DFT results

Crystal & Case & Theory & Remark & Result \\
\hline
α-cristobalite SiO$_2$(101) with 4.9 Q³ silanols/nm² & N atom (in C2H7NSSb; bonded to 2 C and Sb; accepting an H bond from O) of the adsorbed product of the step O-Sb(NMe2)2* + H2S → O-Sb(NMe2)(SH)* + HNMe2 (earlier: Sb(NMe2)3 binds at O-H and loses NMe2 as HNMe2), areal coverage of 0.61 per square nanometer & HSE06 ΔSCF on r²SCAN+rVV10 geometries & not checked against measurements; the product may have lower forms; less sure, as electrons probably drifted into a level that the hole pulls down & core-level N 1s binding-energy shift (relative to N bonded to 2 C and Sb in gaseous Sb(NMe2)3) 1.03 eV \\
bare TiN(100) & N atom (in C2H6N; bonded to 2 C, and to Ti of the surface) of the adsorbed product of the step Zr(NMe2)4 → Zr(NMe2)3* + NMe2*, coverage 0.86 per nm² & RPBE ΔSCF on r²SCAN+rVV10 geometries & not checked against measurements; the program warned about the relaxation's electronic state; the product may have lower forms; the hole is probably overscreened in this small cell & N 1s BE shift (adsorbate-free surface WF added, ref. N bonded to 2 C and Zr in TDMAZ gas) -2.22 eV \\
Al$_2$SiO$_5$ on (0001) GaN & N atom (bonded to 1 Ge at 1.92 Å and 3 Ga at 1.96 to 2.02 Å; bonded to the added Ge; 1.5 Å into the GaN from the interface at the Ga face (0001) of GaN) at a Ga dangling bond (backed by three N) with Ge in place of the Ga (charge +1; spin moment 1 μB; 0.9 Å into the GaN from the interface at the Ga face (0001) of GaN) in a stack & PBEsol ΔSCF on HSE06 geometries & atoms' shifts narrowly missed their lab check; one small model of the interface; the mean of any spin-split line & N 1s chemical shift relative to the same atom in the absence of the defect 0.92 eV \\
clean Cu(111) & N atom (bonded to 2 C and W, and to Cu of the surface; one of 2 alike) of intact adsorbed W(NtBu)2(NMe2)2, areal coverage of 0.67 per square nanometer & PBEsol ΔSCF on r²SCAN+rVV10 geometries & not checked against measurements & core-level N 1s binding-energy shift (relative to N bonded to 2 C and W in gaseous W(NtBu)2(NMe2)2, after adding the adsorbate-free surface's work function) 0.25 eV \\
clean Ir(111) & N atom (in C4H12N2Si; bonded to 2 C and Si, and to Ir of the surface) of reacted SiH2(NMe2)2 (split into C4H12N2Si (on Ir) and 2 × H (on Ir)), areal coverage of 0.98 per square nanometer & r²SCAN ΔSCF on r²SCAN+rVV10 geometries & not checked against measurements; other products may be lower & core-level N 1s binding-energy shift (relative to N bonded to 2 C and Si in gaseous SiH2(NMe2)2, after adding the adsorbate-free surface's work function) 0.46 eV; initial-state part of the N 1s shift (relative to N bonded to 2 C and Si in gaseous SiH2(NMe2)2, after adding the adsorbate-free surface's work function) 3.30 eV; final-state (screening) part of the N 1s shift (relative to N bonded to 2 C and Si in gaseous SiH2(NMe2)2, after adding the adsorbate-free surface's work function) -2.84 eV \\
hydroxylated monoclinic ZrO$_2$(-111) surface (4.5 bridging OH/nm²) & N atom (in C7H12NZr; bonded to 2 C and Zr, and to Zr of the surface) of the adsorbed product of the step O-Zr(C5H5)(NMe2)2* → O-ZrH(C5H5)(NMe2)* + MeN=CH2 (earlier: ZrCp(NMe2)3 binds at O-H and loses NMe2 as HNMe2), areal coverage of 0.75 per square nanometer & HSE06 ΔSCF on r²SCAN+rVV10 geometries & not checked against measurements; the product may have lower forms & nitrogen 1s core-level binding-energy shift relative to gas-phase CpZr(NMe2)3 N bonded to 2 C and Zr, averaged over 3 atoms -0.16 eV \\
Ru(0001), with a quarter layer of O in hcp hollows (2×2) & N atom (bonded to C and Mo, and to 2 Ru of the surface) of intact adsorbed Mo(NtBu)2(NMe2)2, coverage 0.57 per nm² & RPBE ΔSCF on r²SCAN+rVV10 geometries & not checked against measurements & core-level N 1s binding-energy shift (relative to N bonded to C and Mo in gaseous Mo(NtBu)2(NMe2)2, after adding the adsorbate-free surface's work function) 0.54 eV \\
hydroxylated α-Al2O3(0001), with 15.3 bridging OH per nm² & N atom (in a molecule with no bond to the surface; bonded to 2 C and W; one of 2 alike) of intact adsorbed W(NtBu)2(NMe2)2, coverage 0.73 per nm² & HSE06 ΔSCF on r²SCAN+rVV10 geometries & not checked against measurements & N 1s CLS vs. N bonded to 2 C and W in the free W(NtBu)2(NMe2)2 molecule -0.71 eV \\
Si$_3$N$_4$(0001) (β phase, NH$_2$: 6.0 nm⁻², NH: 6.0 nm⁻²) & N atom (in C7H14HfN3; bonded to 2 C and Hf; accepting an H bond from N) of the adsorbed product of the step N-Hf(C5H5)(NMe2)2* + N2H4 → N-Hf(C5H5)(NMe2)(NHNH2)* + HNMe2 (earlier: HfCp(NMe2)3 binds at N-H and loses NMe2 as HNMe2), areal coverage of 0.67 per square nanometer & HSE06 ΔSCF on r²SCAN+rVV10 geometries & not checked against measurements; the product may have lower forms & core-level shift of N 1s, referenced to N bonded to 2 C and Hf in isolated HfCp(NMe2)3, mean of 3 such atoms -1.21 eV \\
GaN & defect pair of interstitial Ga and Ca at the Ga position, charge 0, atom: N with 3 Ga at 1.89 Å and 1 Ca at 2.21 Å, 2.2 Å from the defect & HSE06 ΔSCF on r²SCAN geometries & such values missed their lab check & N 1s core-level shift relative to the perfect crystal -0.94 eV \\
bare amorphous InGaZnO4 & N atom (bonded to 2 C and Zr) of intact adsorbed ZrCp(NMe2)3, coverage 0.86 per nm² & r²SCAN ΔSCF on r²SCAN+rVV10 geometries & not checked against measurements; one small patch, and a learned potential made the glass; at best metastable, as a reacted form is lower & nitrogen 1s core-level binding-energy shift relative to gas-phase CpZr(NMe2)3 N bonded to 2 C and Zr, averaged over 3 atoms 0.52 eV; initial-state part of the N 1s shift (relative to N bonded to 2 C and Zr in gaseous ZrCp(NMe2)3, a mean over 3 such atoms) 1.57 eV; final-state (screening) part of the N 1s shift (relative to N bonded to 2 C and Zr in gaseous ZrCp(NMe2)3, a mean over 3 such atoms) -1.05 eV \\